Computed values

Task: estimate the PBEsol result for intermetallic VIr₃(100) surface [I4/mmm, No. 139] (film thickness 3.8 Å).
Answer: ⟨dNN⟩ 2.441 Å, vertical distance between the film's topmost and bottommost nuclei 1.734 Å and closest atom–atom distance 2.437 Å

Q: What does PBE give for the (11-20) surface of MgZnSe2 [P3m1] (6.2 Å film)?
A: The ⟨dNN⟩ is 2.461 Å, the vertical distance between the film's topmost and bottommost nuclei is 4.514 Å and the closest atom–atom distance is 2.393 Å.

Q: What does PBEsol give for a (010) surface slab of PdNiSi₂ (palladium nickel silicide) (ca. 11 Å thick, in the ordered crystal's own setting, outermost Si sites occupied by Sn)?
A: The ⟨dNN⟩ is 2.376 Å, the vertical height h between the lowest and highest atoms is 10.78 Å and the substituent–host NN distance in the slab is 2.598 Å.

Q: What does r2SCAN give for the (11-20) surface of MnZn4Se5 [R3m] (4.1 Å film)?
A: The ⟨dNN⟩ is 2.382 Å, the vertical distance between the film's topmost and bottommost nuclei is 2.576 Å and the closest atom–atom distance is 2.368 Å.

Q: What does PBE give for ordered Mo₀.₅W₀.₅Si₂(100) surface [P4/nmm, No. 129] (film thickness 4.8 Å)?
A: The ⟨dNN⟩ is 2.554 Å, the vertical distance between the film's topmost and bottommost nuclei is 3.128 Å and the closest atom–atom distance is 2.546 Å.

Q: What does PBEsol give for the (100) surface of Ru2Cu3Al5 [C2/m] (12.1 Å film)?
A: The ⟨dNN⟩ is 2.476 Å, the vertical distance between the film's topmost and bottommost nuclei is 10.90 Å and the closest atom–atom distance is 2.385 Å.

Q: What does PBE give for the (11-20) surface of Hf2Ti2CN3 [R-3m] (4.7 Å film)?
A: The ⟨dNN⟩ is 2.129 Å, the vertical distance between the film's topmost and bottommost nuclei is 3.098 Å and the closest atom–atom distance is 2.057 Å.

Task: estimate the PBE result for intermetallic TiMo(100) surface [Cmmm, No. 65] (film thickness 4.8 Å).
Answer: ⟨dNN⟩ 2.583 Å, vertical distance between the film's topmost and bottommost nuclei 3.009 Å and closest atom–atom distance 2.538 Å

Q: What does PBEsol give for the (110) surface of zinc-blende GaSb [F-43m] (17.3 Å film)?
A: The ⟨dNN⟩ is 2.640 Å, the vertical distance between the film's topmost and bottommost nuclei is 15.69 Å and the closest atom–atom distance is 2.622 Å.

Task: estimate the PBEsol result for ordered Zr₀.₅Ti₀.₅O₂(001) surface [P2/c, No. 13] (film thickness 10.2 Å).
Answer: ⟨dNN⟩ 1.928 Å, vertical distance between the film's topmost and bottommost nuclei 8.616 Å and closest atom–atom distance 1.796 Å

Q: What does rev-vdW-DF2 give for an atomically thin sheet of SnSO₄ [Pnma, No. 62] (1L)?
A: The ⟨dNN⟩ is 1.605 Å, the vertical height h between the lowest and highest atoms is 4.988 Å, the a-axis lattice constant is 5.401 Å and the b-axis lattice constant is 7.615 Å.

Q: What does PBE give for a (100)-oriented surface of ZnSnN₂ (zinc tin nitride) [Pca2₁, No. 29] (film thickness 5.9 Å)?
A: The ⟨dNN⟩ is 1.970 Å, the vertical distance between the film's topmost and bottommost nuclei is 3.868 Å and the closest atom–atom distance is 1.908 Å.

Task: estimate the PBEsol result for a (010)-oriented surface of InGaAlAs₃ (indium gallium aluminum arsenide) [Cm, No. 8] (film thickness 6.2 Å).
Answer: ⟨dNN⟩ 2.482 Å, vertical distance between the film's topmost and bottommost nuclei 4.733 Å and closest atom–atom distance 2.434 Å

Task: estimate the r2SCAN result for a (101̄0)-oriented surface of HfNi₂Sb (hafnium nickel antimonide) [P6₃/mmc, No. 194] (film thickness 7.2 Å).
Answer: ⟨dNN⟩ 2.425 Å, vertical distance between the film's topmost and bottommost nuclei 5.551 Å and closest atom–atom distance 2.310 Å

Q: What does r2SCAN give for the (110) surface of TiTaNb2C4 [P4mm] (8.8 Å film)?
A: The ⟨dNN⟩ is 2.116 Å, the vertical distance between the film's topmost and bottommost nuclei is 6.759 Å and the closest atom–atom distance is 2.034 Å.

Q: What does PBE give for the (111) surface of L12 PtFe3 [Pm-3m] (8.6 Å film)?
A: The ⟨dNN⟩ is 2.612 Å, the vertical distance between the film's topmost and bottommost nuclei is 6.459 Å and the closest atom–atom distance is 2.584 Å.

Task: estimate the PBE result for ordered CdS₀.₆Se₀.₄(112̄0) surface [R3m, No. 160] (film thickness 4.3 Å).
Answer: ⟨dNN⟩ 2.521 Å, vertical distance between the film's topmost and bottommost nuclei 2.777 Å and closest atom–atom distance 2.481 Å

Q: What does LDA give for a (100)-oriented surface of NbMoAs₂ (niobium molybdenum arsenide) [Imm2, No. 44] (film thickness 5.0 Å)?
A: The ⟨dNN⟩ is 2.483 Å, the vertical distance between the film's topmost and bottommost nuclei is 3.942 Å and the closest atom–atom distance is 2.233 Å.

Task: estimate the PBE result for chalcopyrite LiGaTe₂(110) surface (film thickness 4.5 Å).
Answer: ⟨dNN⟩ 2.578 Å, vertical distance between the film's topmost and bottommost nuclei 3.252 Å and closest atom–atom distance 2.506 Å

Q: What does PBE give for a (010)-oriented surface of TiO₂ (titanium oxide) [Pnma, No. 62] (film thickness 7.5 Å)?
A: The ⟨dNN⟩ is 1.823 Å, the vertical distance between the film's topmost and bottommost nuclei is 6.063 Å and the closest atom–atom distance is 1.818 Å.

Task: estimate the PBEsol result for the (10-10) surface of RhB [P63/mmc] (8.7 Å film).
Answer: ⟨dNN⟩ 2.084 Å, vertical distance between the film's topmost and bottommost nuclei 7.578 Å and closest atom–atom distance 1.965 Å

Task: estimate the PBEsol result for SnCSi₆(112̄0) surface [R3m, No. 160] (film thickness 3.7 Å).
Answer: ⟨dNN⟩ 2.122 Å, vertical distance between the film's topmost and bottommost nuclei 2.746 Å and closest atom–atom distance 1.839 Å

Task: estimate the PBE result for the (11-20) surface of ZnGeN2 [R3m] (9.7 Å film).
Answer: ⟨dNN⟩ 1.874 Å, vertical distance between the film's topmost and bottommost nuclei 8.685 Å and closest atom–atom distance 1.773 Å

Q: What does PBEsol give for a (110)-oriented surface of LuTiN₂ (lutetium titanium nitride) [P4/mmm, No. 123] (film thickness 8.9 Å)?
A: The ⟨dNN⟩ is 2.134 Å, the vertical distance between the film's topmost and bottommost nuclei is 6.815 Å and the closest atom–atom distance is 1.945 Å.

Task: estimate the PBEsol result for a (100)-oriented surface of TaAs₂ (tantalum arsenide) [C2/m, No. 12] (film thickness 16.2 Å).
Answer: ⟨dNN⟩ 2.600 Å, vertical distance between the film's topmost and bottommost nuclei 14.69 Å and closest atom–atom distance 2.454 Å

Task: estimate the PBE result for the (100) surface of SnBi [I-4m2] (12.4 Å film).
Answer: ⟨dNN⟩ 3.130 Å, vertical distance between the film's topmost and bottommost nuclei 9.862 Å and closest atom–atom distance 3.092 Å

Task: estimate the PBEsol result for the (001) surface of Ni3Ga4 [C2/m] (9.1 Å film).
Answer: ⟨dNN⟩ 2.375 Å, vertical distance between the film's topmost and bottommost nuclei 7.451 Å and closest atom–atom distance 2.349 Å

Task: estimate the PBEsol result for ordered AlP₀.₂As₀.₈(010) surface [Cm, No. 8] (film thickness 4.0 Å).
Answer: ⟨dNN⟩ 2.365 Å, vertical distance between the film's topmost and bottommost nuclei 2.578 Å and closest atom–atom distance 2.295 Å

Task: estimate the PBE+D3(BJ) result for an atomically thin sheet of ordered In₀.₅Ga₀.₅Se [P3̄m1, No. 164] (1L).
Answer: ⟨dNN⟩ 2.572 Å, vertical height h between the lowest and highest atoms 5.129 Å and a-axis lattice constant 3.889 Å

Task: estimate the r2SCAN+rVV10 result for an atomically thin sheet of Tl₂O (thallium oxide) [R3̄m, No. 166] (4-layer).
Answer: ⟨dNN⟩ 2.523 Å, vertical height h between the lowest and highest atoms 22.17 Å and mean layer spacing 6.380 Å

Task: estimate the PBE result for beta-ZnP₂(001) surface (film thickness 3.7 Å).
Answer: ⟨dNN⟩ 2.175 Å, vertical distance between the film's topmost and bottommost nuclei 3.484 Å and closest atom–atom distance 2.064 Å

Task: estimate the PBE+D3(BJ) result for an atomically thin sheet of ordered Hf₀.₅Zr₀.₅SnS₄ [Pm, No. 6] (2-layer).
Answer: ⟨dNN⟩ 2.542 Å, vertical height h between the lowest and highest atoms 8.910 Å and mean layer spacing 5.830 Å